According to DFT-r2SCAN, Ca4C3 (#7) has an E_f of -0.2 eV/atom.

According to DFT-r2SCAN, Sc3NbN4 (#13) has a mass density of 5.32 g/cm3, a decomposition energy (negative if stable) of 49 meV per atom, an atomization energy per atom of 6.69 eV/atom and a density of states at the Fermi level of 0.27 per eV per atom.

According to PET-MAD, harmonic, on a structure that the potential relaxed and DFT didn't, NbNi3P3 (#55) has a wavenumber of the lowest-lying q = 0 optical phonon computed with an ML potential (negative for an unstable mode) of 88 1/cm, a maximum phonon frequency at Γ from a machine-learned interatomic potential (no NAC) of 422 1/cm, a lowest vibrational wavenumber among modes that double the unit cell (machine-learned force field, negative when imaginary) of 51 1/cm, a most negative phonon frequency (MLIP, 0 if no imaginary modes) of 0 1/cm, a highest phonon frequency from a machine-learned interatomic potential of 422 1/cm and a ⟨ωph⟩ (ML potential) of 244 1/cm.

According to r2SCAN+U, MnFeRuO6 (#149) has a net moment per magnetic atom from an unconstrained noncollinear calculation of 0.33 Bohr magnetons.

According to DFT-HSE06, Na21CaZr12O35(NO2) (#8) has a V/N of 13 A^3/atom.

At the r2SCAN+U level, Ca2Cu3Mn3Tc8O24 (Pmmm) (remark: the magnetic order is undecided) shows a net spin moment of 0.1 μB/atom.

At the DFT-r2SCAN level, Nb3N4 (#227) shows a V/N of 12 A^3/atom.

At the DFT-r2SCAN level, BaCu4N2 (#2) shows an E_f of -0.2 eV/atom.

According to r2SCAN+rVV10, Pd2HfTaSe6 (#8) (nonmagnetic calculation) has a mass density of 7.65 g/cm3, an atomization energy per atom of 4.85 eV/atom and a density of states at the Fermi level of 0.442 per eV per atom.

At the DFT-r2SCAN level, the beta-Li3PO4(120) surface shows a surface energy γ of 0.6 J/m^2.

At the DFT-r2SCAN level, Hf2ZrNi9 (#166) shows an E_f of -0.5 eV/atom.

At the DFT-r2SCAN level, Ba21Bi8Br18 (Fm-3m) shows an elastic shear modulus of 10 GPa and an E-modulus of 25 GPa.

According to r2SCAN+U, Ni3TeO6 (#146) has a K0 of 182 GPa.

According to DFT-r2SCAN, BaZnPtTe3 (#31) has a V/N of 31 A^3/atom.

At the PBEsol+DMFT at 600 K with no U on the anions and a fixed double counting level, NbCr4C2N (#166) (double counting: fixed, bands: pbesol, kelvin: 600) shows a magnetic-ion share of the DMFT DOS at the gap edge where that share is smaller (0 if gapless or if a wide band sets the gap) of 0.00 %.

At the r2SCAN+U level, Cr4NbW2O14 (#102) shows a V/N of 11 A^3/atom.

According to DFT-r2SCAN, Mn2Ni3Ga (#12) has a mass density of 8.11 g/cm3, a decomposition energy (negative if stable) of 15 meV per atom, an atomization energy per atom of 4.22 eV/atom and a density of states at the Fermi level of 0.37 per eV per atom.

At the DFT-r2SCAN level, La4Mn3CuSi4B12 (#21) shows a mass density of 5.25 g/cm3, a decomposition energy (negative if stable) of 41 meV per atom, an atomization energy per atom of 5.69 eV/atom and a density of states at the Fermi level of 0.17 per eV per atom.

At the r2SCAN+rVV10 level, AlWO5 (#25) shows a mass density of 5.76 g/cm3, a decomposition energy (negative if stable) of 159 meV per atom and an atomization energy per atom of 6.15 eV/atom.

According to r2SCAN+rVV10, NiSn2Te3 (P63/mmc) has an E_f of -0.2 eV/atom.

According to DFT-r2SCAN, ZnIn2S4 (I-4) has a mass density of 4.15 g/cm3, a decomposition energy (negative if stable) of 12 meV per atom and an atomization energy per atom of 3.40 eV/atom. Experimentally, ZnIn2S4 (layered hexagonal) has a density of 4.38 g/cm³.

According to r2SCAN+rVV10, NbSeF2 (#74) has a V/N of 19 A^3/atom.

According to r2SCAN+U, AlMo2(BO3)3 (P321) has a V/N of 9 A^3/atom.

According to DFT-r2SCAN, MnVWTe6 (#156) (remark: the magnetic order is undecided) has a net spin moment of 0.5 μB/atom.